Q: What does HSE give for CrVCaB6 [#44]?
A: The theoretical bandgap energy is 0.00 eV.

Q: What does LDA give for Y4MgTe5 [#87]?
A: The density of electronic states g(E) within roughly 0.2 eV on either side of the Fermi level is 0.593 states/eV per atom.

Q: What does r²SCAN give for a neutral Sn vacancy defect (Vac_{Sn}) (site 1 of 3) in ordered Sn0.5Ge0.5Te [#5] (36-atom cell)?
A: The mean radial displacement of the defect's first coordination shell (positive outward) is -0.002 Å and the maximum host-atom displacement Δr_max is 0.472 Å.

Q: What does GGA-PBEsol give for InHf5 [#189]?
A: The bulk modulus B_0 is 114 GPa.